Formula, Space group, Theory, Remark, Result
intermetallic MnFe2Ni4Ga, Amm2, DFT (PBEsol), doubtful, ρ 8.735 g/cm3
La6AgAuO12 (lanthanum silver gold oxide), C2/m, DFT (r2SCAN), -, ρ 7.135 g/cm3; ⟨dNN⟩ 2.183 angstrom; length of lattice vector a 7.960 angstrom; unit-cell parameter b 11.50 angstrom; unit-cell edge length c 7.135 angstrom; angle β between the conventional lattice vectors a and c 108.6 deg
Li4Mg4BiAs3 (lithium magnesium bismuth arsenide), P-43m, DFT (PBEsol), -, ρ 3.706 g/cm3; ⟨dNN⟩ 2.708 angstrom; length of lattice vector a 6.303 angstrom; mean bond length at the As site for 8-fold coordination 2.705 angstrom; mean bond length at the Bi site for 8-fold coordination 2.806 angstrom
intermetallic Ni2Cu3Al4In, Cm, DFT (r2SCAN), -, ρ 6.317 g/cm3; ⟨dNN⟩ 2.446 angstrom; length of lattice vector a 12.16 angstrom; unit-cell parameter b 4.071 angstrom; unit-cell edge length c 6.765 angstrom; angle β between the conventional lattice vectors a and c 123.6 deg
intermetallic Hf3V2W4, Immm, DFT (r2SCAN), -, ρ 14.80 g/cm3; ⟨dNN⟩ 2.708 angstrom; length of lattice vector a 3.213 angstrom; unit-cell parameter b 9.617 angstrom; unit-cell edge length c 9.970 angstrom; mean bond length at the Hf site for 14-fold coordination 3.033 angstrom
intermetallic Ti2CoNi, Amm2, DFT (r2SCAN), -, ρ 6.715 g/cm3; ⟨dNN⟩ 2.492 angstrom; length of lattice vector a 4.066 angstrom; unit-cell parameter b 2.831 angstrom; unit-cell edge length c 18.33 angstrom; mean bond length at the Co site for 11-fold coordination 2.613 angstrom
Ta2WTe3S3, Cm, r2SCAN+D3(BJ), -, ρ 8.297 g/cm3; ⟨dNN⟩ 2.530 angstrom; length of lattice vector a 14.01 angstrom; unit-cell parameter b 3.481 angstrom; unit-cell edge length c 9.339 angstrom; angle β between the conventional lattice vectors a and c 115.8 deg
Mn3Cr5Co, Imm2, DFT (PBEsol), -, ρ 8.219 g/cm3; ⟨dNN⟩ 2.389 angstrom; length of lattice vector a 2.801 angstrom; unit-cell parameter b 8.352 angstrom; unit-cell edge length c 8.357 angstrom; mean bond length at the Mn site for 12-fold coordination 2.535 angstrom
RhSb3Se8, R-3m, r2SCAN+D3(BJ), -, ρ 6.122 g/cm3; ⟨dNN⟩ 2.609 angstrom; length of lattice vector a 7.564 angstrom; unit-cell edge length c 18.06 angstrom; mean bond length at the Se site for 3-fold coordination 2.680 angstrom
ordered ZnP0.5Sb0.75As0.75, P1, DFT (r2SCAN), -, ρ 5.193 g/cm3; ⟨dNN⟩ 2.413 angstrom; length of lattice vector a 6.775 angstrom; unit-cell parameter b 7.027 angstrom; unit-cell edge length c 7.064 angstrom; mean bond length at the Sb site for 4-fold coordination 2.615 angstrom
Rb6Te5Se, P31m, hybrid DFT (HSE06), -, ρ 3.617 g/cm3; ⟨dNN⟩ 3.177 angstrom; length of lattice vector a 9.920 angstrom; unit-cell edge length c 6.625 angstrom; ⟨dNN⟩ for Se 2.583 angstrom; ⟨dNN⟩ for Te 2.749 angstrom
Ba2Sr3CaO6 (barium strontium calcium oxide), C2, hybrid DFT (HSE06), -, ρ 5.194 g/cm3; ⟨dNN⟩ 2.517 angstrom; length of lattice vector a 6.426 angstrom; unit-cell parameter b 11.13 angstrom; unit-cell edge length c 6.390 angstrom; angle β between the conventional lattice vectors a and c 109.5 deg
Sc4SbTeSeS, P2/m, DFT (r2SCAN), -, ρ 5.081 g/cm3; ⟨dNN⟩ 2.706 angstrom; length of lattice vector a 6.861 angstrom; unit-cell parameter b 3.928 angstrom; unit-cell edge length c 6.930 angstrom; angle β between the conventional lattice vectors a and c 109.0 deg
SrLaCuS3, Cmcm, DFT (r2SCAN), -, ρ 4.492 g/cm3; ⟨dNN⟩ 2.551 angstrom; length of lattice vector a 4.055 angstrom; unit-cell parameter b 12.97 angstrom; unit-cell edge length c 10.86 angstrom; mean bond length at the Sr site for 6-fold coordination 3.061 angstrom
ordered In2P0.5As0.5Bi, Amm2, DFT (r2SCAN), -, ρ 6.292 g/cm3; ⟨dNN⟩ 2.700 angstrom; length of lattice vector a 4.498 angstrom; unit-cell parameter b 8.990 angstrom; unit-cell edge length c 12.83 angstrom; mean bond length at the Bi site for 4-fold coordination 2.868 angstrom
V8MoW3Ni4, I4/mmm, DFT (r2SCAN), -, ρ 10.14 g/cm3; ⟨dNN⟩ 2.577 angstrom; length of lattice vector a 8.251 angstrom; unit-cell edge length c 6.204 angstrom; mean bond length at the Mo site for 14-fold coordination 2.750 angstrom; mean bond length at the W site for 14-fold coordination 2.752 angstrom